Q: What does scalar-relativistic r2SCAN give for an isolated neutral Fe–Ge atom pair (lowest state found, referenced to the free atoms) (remark: not checked against measurements)?
A: The E_int at R = 0.25 Å is 8743.1 eV, the E_int at R = 0.3 Å is 5687.5 eV, the E_int at R = 0.35 Å is 3910.5 eV, the E_int at R = 0.4 Å is 2643.8 eV, the E_int at R = 0.45 Å is 1823.3 eV and the E_int at R = 0.5 Å is 1295.5 eV.

Task: estimate the scalar-relativistic LDA result for an isolated neutral La–Hf atom pair (lowest state found, referenced to the free atoms) (remark: not checked against measurements; lacks spin-orbit coupling, which matters here).
Answer: E_int at R = 1.8 Å 5.031 eV, E_int at R = 2 Å -0.771 eV, E_int at R = 2.2 Å -3.172 eV and E_int at R = 2.4 Å -3.849 eV

Task: estimate the scalar-relativistic ωB97M-V result for an isolated neutral Rb–Rh atom pair (lowest state found, referenced to the free atoms) (remark: not checked against measurements).
Answer: E_int at R = 1.3 Å 45.22 eV, E_int at R = 1.4 Å 27.98 eV, E_int at R = 1.5 Å 16.89 eV, E_int at R = 1.6 Å 9.774 eV, E_int at R = 1.8 Å 2.490 eV and E_int at R = 2 Å -0.081 eV

Q: What does scalar-relativistic PBE0 give for an isolated neutral Ti–Cu atom pair (lowest state found, referenced to the free atoms) (remark: not checked against measurements)?
A: The E_int at R = 0.5 Å is 1113.0 eV, the E_int at R = 0.6 Å is 574.7 eV, the E_int at R = 0.7 Å is 319.5 eV, the E_int at R = 0.8 Å is 189.5 eV, the E_int at R = 0.9 Å is 116.5 eV and the E_int at R = 1 Å is 72.13 eV.

Q: What does scalar-relativistic Hartree-Fock give for an isolated pair of neutral Ge and Cd atoms (lowest electronic state found, relative to the separate atoms) (remark: not checked against measurements)?
A: The E_int at R = 0.8 Å is 448.2 eV, the E_int at R = 0.9 Å is 285.6 eV, the E_int at R = 1 Å is 178.5 eV, the E_int at R = 1.1 Å is 111.6 eV, the E_int at R = 1.2 Å is 70.89 eV and the E_int at R = 1.3 Å is 45.80 eV.

Task: estimate the scalar-relativistic CCSD(T) result for an isolated neutral Cl–Sc atom pair (lowest state found, referenced to the free atoms) (remark: not checked against measurements).
Answer: E_int at R = 1.6 Å 3.272 eV, E_int at R = 1.8 Å -1.785 eV and E_int at R = 2 Å -3.855 eV

Task: estimate the scalar-relativistic LDA result for an isolated neutral Ti–Ba atom pair (lowest state found, referenced to the free atoms) (remark: not checked against measurements).
Answer: E_int at R = 0.3 Å 7754.8 eV, E_int at R = 0.35 Å 5240.6 eV, E_int at R = 0.4 Å 3695.0 eV, E_int at R = 0.45 Å 2685.0 eV, E_int at R = 0.5 Å 1958.7 eV and E_int at R = 0.6 Å 1068.1 eV

Q: What does scalar-relativistic Hartree-Fock give for an isolated neutral Na–Ir atom pair (lowest state found, referenced to the free atoms) (remark: not checked against measurements)?
A: The E_int at R = 0.25 Å is 8070.2 eV, the E_int at R = 0.3 Å is 5142.9 eV, the E_int at R = 0.35 Å is 3442.1 eV, the E_int at R = 0.4 Å is 2399.8 eV, the E_int at R = 0.45 Å is 1719.1 eV and the E_int at R = 0.5 Å is 1249.0 eV.